Compound	Space group	System	Functional	Density of states within about 0.4 eV of the Fermi level [states/eV per atom]
CoTa2	I4/mcm	lead on the cobalt site (PbCo), substitution level 1/8	HISS	0.486